Simulation summary

The (1 0 1) surface of HT-TiPtGe was studied in r2SCAN, where its surface energy per unit area equals 1.81 J m-2.
Rb$_{2}$Cu$_{9}$S$_{6}$ in Pm, #6 was studied in r2SCAN, where its mass per unit volume equals 4.90 g/cc, its decomposition energy (negative if stable) equals 23 meV atom⁻¹, its cohesion energy equals 3.68 eV/atom and its D(E$_{F}$) equals 0.20 per eV per atom.